intermetallic TiNi₂ in Fd3̄m, no. 227 by PET-OMAD-S (machine-learned potential) → frequency of the lowest Γ-point optical mode (negative values denote imaginary frequencies) 35.44 cm⁻¹
anatase-type TaNO by DFT (PBEsol) → frequency of the lowest Γ-point optical mode (negative values denote imaginary frequencies) 96.34 cm⁻¹, mean κ_lat (T = 300 K) 12.29 W m-1 K-1, in-plane (⊥ c) lattice thermal conductivity at 300 K 15.36 W m-1 K-1, direction-averaged lattice contribution to the thermal conductivity at 300 K with every element isotopically pure 12.29 W m-1 K-1
aluminum tin telluride AlSnTe₃ in P3̄1m, no. 162 by optPBE-vdW → frequency of the lowest Γ-point optical mode (negative values denote imaginary frequencies) 21.38 cm⁻¹
Cs₂SiClBr₅ in I4mm, no. 107 by DFT (PBEsol) → frequency of the lowest Γ-point optical mode (negative values denote imaginary frequencies) 38.31 cm⁻¹, one-third of the trace of the high-frequency dielectric tensor 3.322, long-wavelength refractive index n_∞ averaged over polarisation directions 1.823